Simulation summary

zinc-blende SiGe by WC (remark: doubtful: it includes the strain energy of another functional's geometry) => enthalpy of mixing ΔH_mix with respect to pure Fd-3m germanium and Fd-3m silicon 17.84 meV/atom
SiGe3 (space group P-4m2) by WC (remark: doubtful: it includes the strain energy of another functional's geometry) => enthalpy of mixing ΔH_mix with respect to pure Fd-3m germanium and Fd-3m silicon 11.49 meV/atom